4H-carborundum, nearest-neighbor B_C–Mg_Si pair, Si at the h site, C at the k site, total moment 2 μB for q = +1 and 1 μB for q = 0, metastable geometry for q = +1; DD-r2SCAN (remark: one charge is never the lowest (negative U); such values missed their lab check); emission bandwidth at 0 K for electron capture by a center of charge +1: 0.38 eV